Q: What does B3LYP-D4/C-PCM give for Si-O bond rupture in the Si(CF3)(OH)2-OSiH3 model cluster by H3PO4-assisted water attack in aqueous solution, representing a low-k film or a silane monolayer (3 additional explicit water molecules, 1 M etchant, associative mechanism) (remark: this method missed its lab check)?
A: The free-energy increase ΔG at 25 °C between the two states identified by ωB97M-V as setting the barrier is 65.0 kJ/mol.